First-principles data

| compound | system | method | remark | ⁷¹Ga quadrupolar coupling constant C_Q [MHz] |
|---|---|---|---|---|
| amorphous InGaZnO4 of low density (5.53 g/cm³) | Ga atom (bonded to 4 O; 2.88 Å from the defect) at an O vacancy holding one H (charge +1; as H on metal; the missing O was bonded to 2 In and 1 Ga; nearest metals In at 2.1 Å, In at 2.2 Å, Ga at 2.9 Å, Zn at 3.8 Å and Zn at 4.1 Å) | HSE06 on r²SCAN geometries | such values missed their lab check; a learned potential made the glass | 29.9 |